{"compound": "orthorhombic CdO2Zn", "space_group": "#31", "system": "hole carriers", "method": "r²SCAN + spin-orbit coupling", "remark": "The undoped crystal's own electrons and holes change the coefficient by 10 μV/K or more up to 10¹⁹ per cm³ at 600 K and up to 10²⁰ at 900 K, and the second set's often at heavier doping and lower temperature too. Those values, of which some even have their sign reversed, hang on the gap, and on giving electrons and holes the same relaxation time. r2SCAN usually makes a gap too narrow. HSE06 gives these bands a gap of 1.47 eV", "thermoelectric power at 900 K and a carrier density of 1e+18 cm⁻³ [uV/K]": -157, "thermoelectric power at 900 K and a carrier density of 1e+19 cm⁻³ [uV/K]": -43, "thermoelectric power at 900 K and a carrier density of 1e+20 cm⁻³ [uV/K]": 373, "thermoelectric power at 900 K and a carrier density of 1e+21 cm⁻³ [uV/K]": 220}
{"compound": "orthorhombic TeF4 (tellurium tetrafluoride)", "space_group": "#19", "system": "electron transport", "method": "r²SCAN + spin-orbit coupling", "thermoelectric power at 900 K and a carrier density of 1e+18 cm⁻³ [uV/K]": -764, "thermoelectric power at 900 K and a carrier density of 1e+19 cm⁻³ [uV/K]": -565, "thermoelectric power at 900 K and a carrier density of 1e+20 cm⁻³ [uV/K]": -368, "thermoelectric power at 900 K and a carrier density of 1e+21 cm⁻³ [uV/K]": -173}
{"compound": "Ca2MgSi2O7", "space_group": "P-421m", "system": "electrons", "method": "r²SCAN + spin-orbit coupling", "thermoelectric power at 900 K and a carrier density of 1e+18 cm⁻³ [uV/K]": -548, "thermoelectric power at 900 K and a carrier density of 1e+19 cm⁻³ [uV/K]": -351, "thermoelectric power at 900 K and a carrier density of 1e+20 cm⁻³ [uV/K]": -168}
{"compound": "orthorhombic BiLiSr", "space_group": "#62", "system": "electron transport", "method": "r²SCAN + spin-orbit coupling", "remark": "The undoped crystal's own electrons and holes change the coefficient by 10 μV/K or more up to 10¹⁸ per cm³ at 600 K and up to 10¹⁹ at 900 K, and the second set's often at heavier doping and lower temperature too. Those values hang on the gap, and on giving electrons and holes the same relaxation time. r2SCAN usually makes a gap too narrow. HSE06 gives these bands a gap of 0.50 eV", "thermoelectric power at 900 K and a carrier density of 1e+18 cm⁻³ [uV/K]": -7, "thermoelectric power at 900 K and a carrier density of 1e+19 cm⁻³ [uV/K]": -317, "thermoelectric power at 900 K and a carrier density of 1e+20 cm⁻³ [uV/K]": -269, "thermoelectric power at 900 K and a carrier density of 1e+21 cm⁻³ [uV/K]": -105}
{"compound": "monoclinic La4N2SeTe2", "space_group": "#12", "system": "electron transport", "method": "HSE06 + spin-orbit coupling", "thermoelectric power at 900 K and a carrier density of 1e+18 cm⁻³ [uV/K]": -654, "thermoelectric power at 900 K and a carrier density of 1e+19 cm⁻³ [uV/K]": -471, "thermoelectric power at 900 K and a carrier density of 1e+20 cm⁻³ [uV/K]": -273, "thermoelectric power at 900 K and a carrier density of 1e+21 cm⁻³ [uV/K]": -78}
{"compound": "LaWBO6", "space_group": "P21", "system": "electrons", "method": "HSE06 + spin-orbit coupling", "thermoelectric power at 900 K and a carrier density of 1e+18 cm⁻³ [uV/K]": -785, "thermoelectric power at 900 K and a carrier density of 1e+19 cm⁻³ [uV/K]": -587, "thermoelectric power at 900 K and a carrier density of 1e+20 cm⁻³ [uV/K]": -389, "thermoelectric power at 900 K and a carrier density of 1e+21 cm⁻³ [uV/K]": -193}
{"compound": "tetragonal Al2CaTe4", "space_group": "#125", "system": "hole carriers", "method": "HSE06 + spin-orbit coupling", "thermoelectric power at 900 K and a carrier density of 1e+18 cm⁻³ [uV/K]": 666, "thermoelectric power at 900 K and a carrier density of 1e+19 cm⁻³ [uV/K]": 468, "thermoelectric power at 900 K and a carrier density of 1e+20 cm⁻³ [uV/K]": 273, "thermoelectric power at 900 K and a carrier density of 1e+21 cm⁻³ [uV/K]": 107}
{"compound": "orthorhombic Ag2BiO3", "space_group": "#34", "system": "electron transport", "method": "HSE06 + spin-orbit coupling", "thermoelectric power at 900 K and a carrier density of 1e+18 cm⁻³ [uV/K]": -744, "thermoelectric power at 900 K and a carrier density of 1e+19 cm⁻³ [uV/K]": -550, "thermoelectric power at 900 K and a carrier density of 1e+20 cm⁻³ [uV/K]": -352, "thermoelectric power at 900 K and a carrier density of 1e+21 cm⁻³ [uV/K]": -155}
{"compound": "cubic RhSSb", "space_group": "#198", "system": "electron transport", "method": "HSE06 + spin-orbit coupling", "thermoelectric power at 900 K and a carrier density of 1e+18 cm⁻³ [uV/K]": -791, "thermoelectric power at 900 K and a carrier density of 1e+19 cm⁻³ [uV/K]": -610, "thermoelectric power at 900 K and a carrier density of 1e+20 cm⁻³ [uV/K]": -412, "thermoelectric power at 900 K and a carrier density of 1e+21 cm⁻³ [uV/K]": -216}
{"compound": "tetragonal BCNiY", "space_group": "#129", "system": "hole carriers", "method": "HSE06 + spin-orbit coupling", "thermoelectric power at 900 K and a carrier density of 1e+18 cm⁻³ [uV/K]": -9, "thermoelectric power at 900 K and a carrier density of 1e+19 cm⁻³ [uV/K]": -9, "thermoelectric power at 900 K and a carrier density of 1e+20 cm⁻³ [uV/K]": -10, "thermoelectric power at 900 K and a carrier density of 1e+21 cm⁻³ [uV/K]": -10}
{"compound": "trigonal Cl7Nb3Te", "space_group": "#164", "system": "electron transport", "method": "r²SCAN + spin-orbit coupling", "remark": "The undoped crystal's own electrons and holes change the coefficient by 10 μV/K or more up to 10¹⁸ per cm³ at 600 K and up to 10¹⁹ at 900 K, and the second set's often at heavier doping and lower temperature too. Those values hang on the gap, and on giving electrons and holes the same relaxation time. r2SCAN usually makes a gap too narrow. HSE06 gives these bands a gap of 1.57 eV; The electrons are so heavy that they may hop rather than move in bands, which the calculation assumes", "thermoelectric power at 900 K and a carrier density of 1e+18 cm⁻³ [uV/K]": -183, "thermoelectric power at 900 K and a carrier density of 1e+19 cm⁻³ [uV/K]": -358, "thermoelectric power at 900 K and a carrier density of 1e+20 cm⁻³ [uV/K]": -383, "thermoelectric power at 900 K and a carrier density of 1e+21 cm⁻³ [uV/K]": -183}
{"compound": "monoclinic AgF4Rh", "space_group": "#14", "system": "hole carriers", "method": "HSE06 + spin-orbit coupling", "thermoelectric power at 900 K and a carrier density of 1e+18 cm⁻³ [uV/K]": 764, "thermoelectric power at 900 K and a carrier density of 1e+19 cm⁻³ [uV/K]": 566, "thermoelectric power at 900 K and a carrier density of 1e+20 cm⁻³ [uV/K]": 368, "thermoelectric power at 900 K and a carrier density of 1e+21 cm⁻³ [uV/K]": 175}